Computed values

Formula, Space group, Case, Functional, Remark, Result
α-cristobalite SiO2(101) with 4.9 single silanols per nm², -, "band of the Si-O stretch of OH bonded to Si (mixed with the bend of OH bonded to Si; motion of the slab's own bonds; 3 modes per cell) at the reacting site before the step O-H* + SiMe2(NMe2)2 → O-SiMe2(NMe2)* + HNMe2, 1.6 nm² cell", rev-vdW-DF2, not checked against measurements, IR band intensity per simulation cell (electric field along the surface normal) 290 km/mol
reaction RhCp(CO)2* → RhCp(CO)* + CO* on Rh(111) precovered with 1.3 (Cp) per nm², -, 1.57 nm² cell, rev-vdW-DF2, this method missed its lab check on clean surfaces' barriers, transition-state energy relative to the gas-phase reactant -3.12 eV
gas-phase reaction Si(NHiPr)(NMe2)3 → SiH(NMe2)3 + HN=CMe2, -, -, transition-state theory on r²SCAN-D4//PBE0-D3(BJ), not checked against measurements, log10 of the high-pressure-limit unimolecular rate constant k∞ in s⁻¹ at 200 °C -19.0; log10 of the high-pressure-limit unimolecular rate constant k∞ in s⁻¹ at 300 °C -13.5; log10 of the high-pressure-limit unimolecular rate constant k∞ in s⁻¹ at 400 °C -9.5
clean a-HfO2, -, "etch step CH3F(g) → CH3 (on 1 O) + F (on 1 Hf) (CH3F breaking its C-F bond), 1.19 nm² cell", rev-vdW-DF2//r²SCAN+rVV10, not checked against measurements; one patch of a glass that a learned potential made, Ea from the adsorbed state 1.02 eV; transition-state energy relative to the separated reactants 0.13 eV; backward reaction barrier 1.85 eV
amorphous Al2O3 with a surface OH density of 7.2 nm⁻², -, "O atom (bonded to H and C; donating an H bond to O) of intact adsorbed hexafluoroacetylacetone (enol), coverage 0.90 per nm²", HSE06 ΔSCF on r²SCAN+rVV10 geometries, "its lab check passed, but had no case like this; one small patch, and a learned potential made the glass; the surface is metastable, as it has a lower form", O 1s core-electron binding energy (CEBE) from the adsorbate-free substrate's vacuum level on a scale anchored to one measured line 538.94 eV; oxygen 1s core-electron binding energy shift (ΔCEBE) from the same level in the substrate 2.95 eV
gas-phase reaction Zr(iPr)(OMe)3 → Zr(OMe)3 + iPr, -, -, ωB97M(2)//PBE0-D3(BJ), not checked against measurements, bond dissociation enthalpy at 298 K 259.2 kJ mol⁻¹
reaction TaCp(CO)* → Ta(Cp)* + CO* on Al-terminated Al3Ta(110), -, -, RPBE//rev-vdW-DF2, this method puts whole depositions too far uphill, "energy change of the surface reaction, each species adsorbed on its own 0.85 eV"
4H-carborundum, "P63mc, no. 186", "As substituting for Si, 4H polytype, quasi-cubic (k) Si site, charge +1, no free-carrier scattering, averaged over directions", HSE06 (partly with r²SCAN force constants) + T-matrix and Boltzmann transport, the same calculation in r2SCAN missed its lab check on dopants that give free carriers; the defect's scattering is probably a little low, critical defect concentration for a 10% drop in κL at 300 K 6.1e+18 cm⁻³; critical defect concentration for a 50% drop in κL at 300 K 1.1e+20 cm⁻³
bare Mo(110), -, "Si atom (bonded to O and 3 C) of intact adsorbed SiMe3(OEt), coverage 0.89 per nm²", PBEsol ΔSCF on r²SCAN+rVV10 geometries, not checked against measurements; the hole is probably overscreened in this small cell, "core-level Si 2p3/2 binding-energy shift (relative to Si bonded to O and 3 C in gaseous SiMe3(OEt), after adding the adsorbate-free surface's work function) 0.04 eV"
In–As bond cleavage in In(OH)2(H2O)-AsH2 (InAs cluster model) by acetic acid in aqueous solution, -, "3 further explicit waters, etchant at 1 mol/L, a path on which the metal first binds the new group", B3LYP-D4/C-PCM, "this method missed its lab check; the metal has fewer neighbors than in many solids, so may react far more easily than its film; the metal may hold too few waters; ωB97M-V's barriers on metals are below measured ones", Gibbs free energy increase at 25 °C between the two points that define the ωB97M-V barrier 91.3 kJ mol⁻¹
the gas-phase dissociation Ta(tBu)Cl4 → Ta(tBu)Cl3 + Cl, -, -, ωB97M-V//ωB97X-D3(BJ), not checked against measurements, bond dissociation energy at 0 K 3.60 eV
α-germanium, -, "complex of the F interstitial and a substitutional P atom, at the measured lattice, charge 0", r2SCAN meta-GGA, such values missed their lab check; one k-point can split like atoms by about 0.3 eV, Ge 2p binding-energy shift from the defect-free crystal in the initial-state approximation (average of 3 atoms 6.2 Å from the defect center) -0.16 eV